## AgBSe2 (C2/c)
DFT-HSE06 results
computed band gap: 1.7 eV

## La6Ni3Ag (P21/m)
DFT-r2SCAN results
computed band gap: 0.0 eV

## PbCd2F8 (I-42m)
DFT-HSE06 results
computed band gap: 3.5 eV

## BaPbMnSe3 (Cmcm)
DFT-HSE06 results
computed band gap: 2.1 eV

## RbIrO4 (C2/c)
DFT-HSE06 results
computed band gap: 1.9 eV

## Tl2HgPaBr6 (P1)
DFT-HSE06 results
computed band gap: 3.0 eV

## Ta2NbC2 (C2/c)
DFT-r2SCAN results
computed band gap: 0.0 eV

## CsRbBi2O4 (C2)
DFT-r2SCAN results
computed band gap: 2.6 eV

## LuPu2O4 (Fd-3m)
DFT-HSE06 results
computed band gap: 0.1 eV

## Ba5Pb3Cl (C2/m)
DFT-r2SCAN results
computed band gap: 0.0 eV

## FeCoP (P4/nmm)
DFT-HSE06 results
computed band gap: 0.0 eV

## MgCuSn2P4 (I-4)
DFT-r2SCAN results
computed band gap: 0.0 eV